{"formula": "Ta4BC", "sg": "I422, tetragonal", "xc": "r2SCAN", "DOS within ~0.4 eV of EF [states/eV per atom]": 0.408}
{"formula": "Sn2SbNbO6", "sg": "Pmm2, orthorhombic", "xc": "SevenNet-0 (machine-learned potential)", "volume [A^3/atom]": 16.3}
{"formula": "TiRuO4", "sg": "P-42_1m, tetragonal", "case": "+0.5% uniaxial strain along [001]", "xc": "PBE", "unit-cell edge length a [angstrom]": 4.656, "c [angstrom]": 5.908, "ρ [g cm⁻³]": 5.520, "mean nearest-neighbour distance [angstrom]": 1.946, "shortest bond length from Ti to its first coordination sphere [angstrom]": 1.943, "longest Ti bond length in the first coordination shell [angstrom]": 2.030}
{"formula": "KCr3O8", "sg": "C2/m, monoclinic", "case": "spins ferromagnetic", "xc": "PBE", "maximum local spin moment [μB]": 2.485}
{"formula": "VBC", "sg": "P-6m2, hexagonal", "case": "+2.4% biaxial strain in the (11-20) plane, other dimensions held", "xc": "MACE-MPA-0 (machine-learned potential)", "elastic strain energy [meV per atom]": 17.91, "avg. in-plane stress (+ = tension) [GPa]": 14.79}
{"formula": "Sr2PbNbO6", "sg": "P4/mmm, tetragonal", "xc": "WC", "lowest ω_opt(Γ) (< 0 if imaginary) [cm⁻¹]": -201.4}
{"formula": "ordered In0.25Ga0.5Al0.25As", "sg": "R3m, rhombohedral", "xc": "GFN1-xTB (tight binding)", "volume [A^3/atom]": 23.9}
{"formula": "alpha-sodium metaaluminate", "xc": "PBE+D3(BJ)", "remark": "doubtful", "reciprocal of the direction-averaged inverse hole effective mass [mₑ]": 2.343}
{"formula": "Hg2ZnSe3", "sg": "I-4m2, tetragonal", "xc": "PBEsol", "volume [A^3/atom]": 26.7}
{"formula": "ordered Ge1.5Si1.5N4", "sg": "P-6, hexagonal", "case": "-1.5% biaxial strain in the (0001) plane", "xc": "PBE", "effective mass of electrons [mₑ]": 0.39}
{"formula": "AuCu3", "sg": "R-3m, rhombohedral", "xc": "PBEsol", "unit-cell edge length a [angstrom]": 2.694, "c [angstrom]": 24.96, "ρ [g cm⁻³]": 12.31, "mean nearest-neighbour distance [angstrom]": 2.540}
{"formula": "wurtzite Si0.5Ge0.5", "xc": "GW (G₀W₀@PBE)", "calculated VBM–CBM gap [eV]": 0.77, "observed": "Si0.5Ge0.5 (alloy, amorphous): optical gap = 1.43 eV (film, hydrogenated a-Si,Ge:H, about 50 at.% Ge, magnetron sputtered, Tauc plot)"}